Simulation summary

* orthorhombic HfTa$_2$Ru$_3$ (Cmmm, #65): r²SCAN DOS(E$_F$) 0.80 per eV per atom
* Au2SnSb (Pmmm): r²SCAN DOS(E$_F$) 0.44 per eV per atom
* tetragonal ZrPd$_2$ (I4/mmm, #139): r²SCAN DOS(E$_F$) 0.58 per eV per atom
* orthorhombic Mg$_7$InGa$_5$ (Imm2, #44): r²SCAN DOS(E$_F$) 0.36 per eV per atom